Computed values

## dysprosium manganese carbide Dy<sub>12</sub>Mn<sub>5</sub>C<sub>15</sub> in P-62m, No. 189
DFT-r2SCAN results
N_5d(E<sub>F</sub>) of Dy in states/(eV·Dy atom): 0.37
N_3d(E<sub>F</sub>) of Mn in states/(eV·Mn atom): 0.58
N_2p(E<sub>F</sub>) of C in states/(eV·C atom): 0.13